Computed values

formula & symmetry & system & functional & remark & result \\
\hline
IrB2 & Pmmn & (100) surface plane, 7.8 Å thick film & HSE12s & - & WF 5.22 eV \\
LaHfSbO6 & P312 & - & HSEsol & - & computed band gap 5.11 eV \\
TiNbMo4 & Cmmm & (100) surface plane, 8.9 Å thick film & HSE06 & - & density of states within about 0.2 eV of the Fermi energy 0.678 states/eV per atom \\
A15 Mo3Pt & - & Si_Pt center, substitution level 1/8 & PBEsol & - & density of states within about 0.4 eV of the Fermi energy 0.902 states/eV per atom \\
HfPtPd2 & Cmcm & neutral Pt_Hf center, 32-atom simulation cell, with respect to the elemental phases & PBEsol & - & formation energy E_f 3.75 eV \\
RhAl4Ge & I41/amd & - & MACE-MPA-0 (machine-learned potential) & - & bulk modulus K 89 GPa \\
Sc2SbTe & R-3m & neutral Sc vacancy, 28-atom cell & PBEsol & - & density of states within about 0.4 eV of the Fermi energy 0.402 states/eV per atom \\
Mg3PdAu5Zn3 & Imm2 & - & PBEsol & - & E_f -0.46 eV/atom \\
Mg8Pd2Sn3 & Cmmm & (100) surface plane, 13.0 Å thick film & optB86b-vdW & doubtful: it includes the strain energy of another functional's geometry & E_surf 0.71 J m⁻² \\
WRuO4 & Cmmm & (100) surface plane, 13.5 Å thick film & rev-vdW-DF2 & doubtful: it includes the strain energy of another functional's geometry & E_surf 1.57 J m⁻² \\
Ti2Al2Hf2C5 & R-3m & neutral V_Ti center, 33-atom simulation cell, with respect to the elemental phases & PBEsol & - & formation energy E_f 5.36 eV \\
MgCd3S2Se2 & Fmm2 & As substituting for S, 1 in 8 & r2SCAN+rVV10 & - & total magnetization of the cell 1 μ_B; largest local magnetic moment (spin contribution) 0.388 μ_B \\
Cs2CaClI3 & Immm & (010) surface plane, 6.0 Å thick film & HSE06 & - & computed band gap 5.01 eV \\
Sc3Ir3Ge2Si & P31m & Pt_Ir center, substitution level 1/9 & PBEsol & - & density of states within about 0.4 eV of the Fermi energy 0.377 states/eV per atom \\
YAg2GaAl & P4/nmm & (100) surface plane, 6.2 Å thick film & PBEsol & - & computed band gap 0.00 eV \\
BaAuNiSn2 & P4/nmm & (100) surface plane, 9.4 Å thick film & r2SCAN+rVV10 & - & E_surf 0.93 J m⁻² \\
Sc2MoMn & P4mm & (110) surface plane, 8.5 Å thick film & HISS & - & density of states within about 0.2 eV of the Fermi energy 0.327 states/eV per atom \\
SrAg5 & F-43m & Y_Sr center, substitution level 1/4 & r2SCAN & - & density of states within about 0.4 eV of the Fermi energy 0.427 states/eV per atom \\
ordered In0.5Ga0.5S0.5Se0.5 & R3m & neutral In_Se center (next to 3 In), 32-atom simulation cell, with respect to the elemental phases & PET-OMat-S+D3(BJ) (machine-learned potential) & - & formation energy E_f 2.22 eV \\
Ba2Sr2P2O & I4/mmm & - & SevenNet-0 (machine-learned potential) & - & bulk modulus K 45 GPa \\
LaScTa2O8 & P2 & - & BLYP & doubtful: it includes the strain energy of another functional's geometry & E_f -3.35 eV/atom \\
CoS & P-3m1 & Fe substituting for Co, 1 in 18 & AM05 & - & density of states within about 0.4 eV of the Fermi energy 0.887 states/eV per atom \\
MgCu2SiTe4 & Pmn21 & - & PBEsol & - & atomic volume 27.2 Å³ per atom \\
SrCa2Ga2 & I4/mmm & - & PBEsol & - & bulk modulus K 31 GPa \\